Sr2Zn6Sn3 (space group P31m, No. 157), neutral tin vacancy, 33-atom host supercell, chemical potentials taken from the elemental phases by DFT-PBEsol → defect formation energy 1.10 eV
Ge3SeTe2 (space group P3m1, No. 156) by DFT-PBEsol → bulk modulus 48 GPa
WMo2S4Te2 (space group Cm, No. 8), two-dimensional structure, number of layers: 1 by rev-vdW-DF2 → hole mass (harmonic mean over directions) 0.667 m_e
Ti2Mo3Si4(100) slab (space group P21/c, No. 14), slab thickness = 12.3 Å by PET-OMAD-S (machine-learned potential) → surface energy 2.11 J/m2
Hf6NiSi2 (space group P-62m, No. 189), aluminum-for-silicon substitution, substitution level 1/6 by SG4 (remark: doubtful: it includes the strain energy of another functional's geometry) → substitution energy 1.31 eV
Sc2InN3 (space group Pmmm), neutral Sc vacancy (site 2 of 3), 48-atom cell, from the pure elements by r2SCAN+D3(BJ)-ATM → defect formation energy 9.84 eV
GeSi4 (space group I41/amd), (001) surface, 13.7 Å film, hydrogen-capped by LAK → ionization energy 5.07 eV
Co3Si2Ge2 (space group Cm, No. 8) by SevenNet-0 (machine-learned potential) → energy of formation -0.36 eV/atom